{"formula": "4H-SnS2", "sg": "P63mc", "case": "+4.5% biaxial strain in the (0001) plane", "xc": "r2SCAN+D3(BJ)", "ε⊥ (normal to the (0001) plane) [%]": -3.653}
{"formula": "BaV2O6", "sg": "Pbam", "case": "on the lattice of BaNb2O6", "xc": "DFT-HSE06", "lowest zone-center optical phonon frequency (negative if imaginary) [cm-1]": -501.8}
{"formula": "C6H4ClNO2", "sg": "P1", "xc": "r2SCAN+D3(BJ)", "calculated Eg (direct) [eV]": 3.635}
{"formula": "HfWS2Se2", "sg": "C2/m", "xc": "TM", "electronic density of states near the Fermi level (within about 0.2 eV) [states/eV per atom]": 0.550}
{"formula": "Zn2OS", "sg": "I-42d", "xc": "DFT-PBEsol", "remark": "doubtful", "ε(0)": 10.4}
{"formula": "ordered Zn0.75Hg0.25Te", "sg": "R3m", "xc": "DFT (LDA)", "remark": "doubtful: it includes the strain energy of another functional's geometry", "formation energy per atom [eV per atom]": -0.18}
{"formula": "ordered Mg0.5Cd0.5Te", "sg": "P-4m2", "case": "(001)-plane biaxial strain: +1.5%", "xc": "DFT-r2SCAN", "lattice parameter along the a axis [Å]": 4.681, "lattice parameter c [Å]": 6.348, "density [g/cc]": 4.680, "average nearest-neighbor distance [Å]": 2.816, "minimum first-shell distance around Cd [Å]": 2.852, "largest Cd–ligand distance in the first coordination shell [Å]": 2.852}
{"formula": "KBaHgSb (potassium barium mercury antimonide)", "sg": "F-43m", "xc": "DFT-HSE06", "calculated Eg [eV]": 1.26}
{"formula": "MoVSe4 (molybdenum vanadium selenide)", "sg": "P-6m2", "xc": "SCAN", "net spin moment [μ_B/atom]": 0.17}
{"formula": "intermetallic BaPtAu4", "sg": "Cmmm", "case": "at a pressure of 2 GPa", "xc": "SCAN+rVV10", "electronic density of states near the Fermi level (within about 0.2 eV) [states/eV per atom]": 0.269}
{"formula": "intermetallic Y2MnCo2", "sg": "Immm", "xc": "DFT-HSE06", "electronic density of states near the Fermi level (within about 0.2 eV) [states/eV per atom]": 0.396, "spin polarization ratio near the Fermi energy [%]": 14.01, "maximum atom-resolved spin moment [μB]": 4.220}
{"formula": "intermetallic Ta5Fe", "sg": "P4/mmm", "case": "(100)-plane biaxial strain: +1.2%", "xc": "HSEsol", "calculated Eg [eV]": 0.00}
{"formula": "ordered Sn0.25Si0.25Ge0.5", "sg": "Pm", "case": "+2% [010] uniaxial strain", "xc": "DFT-r2SCAN", "largest Si–ligand distance in the first coordination shell [Å]": 2.568, "strain averaged over the two transverse directions [%]": -0.410}
{"formula": "TiMoCAs", "sg": "P-6m2", "xc": "PET-OMat-S (machine-learned potential)", "lowest zone-center optical phonon frequency (negative if imaginary) [cm-1]": 102.5}
{"formula": "TiGeAs", "sg": "I4mm", "xc": "PET-OMat-S (machine-learned potential)", "lowest zone-center optical phonon frequency (negative if imaginary) [cm-1]": 115.9}
{"formula": "BaCuAlSi2", "sg": "I-4m2", "case": "-0.8% uniaxial strain along [001]", "xc": "DFT-HSE06", "V/N [Å³/atom]": 19.8}